Q: What does DFT-PBEsol give for Cu2AgSn6 in C2/m (on the lattice of Au2AgSn6) (remark: doubtful: the k-mesh, or the interpolation on it, may be too coarse)?
A: The average DOS within approximately ±0.2 eV of the Fermi level is 0.414 states/eV per atom.

Task: estimate the rev-vdW-DF2 result for TiSnSSe$_{3}$ in Cm.
Answer: average DOS within approximately ±0.2 eV of the Fermi level 0.293 states/eV per atom